| formula | symmetry | method | elastic constant C13 [GPa] | elastic constant C33 [GPa] | elastic constant C44 [GPa] | largest spin moment on one atom [μB] | Poisson's ratio (Hill average) | longitudinal speed of sound in a polycrystal [km/s] |
|---|---|---|---|---|---|---|---|---|
| Ti2CuAl3 | #194 | DFT (PBEsol) | 64.31 | 259.0 | 87.82 | 0.294 | 0.200 | 7.493 |